Calculated properties

Calculations on Ba2Ag4Zn3Ga (#115) with r2SCAN+SOC yield an electronic DOS in a window of about ±0.4 eV centered on the Fermi energy of 0.501 states/eV per atom.
Calculations on a neutral missing gallium atom (site 2 of 3) in InGa5Al2N8 (#21) (32-atom cell, from the pure elements) with HSE06 yield a formation energy E_f of 7.62 eV.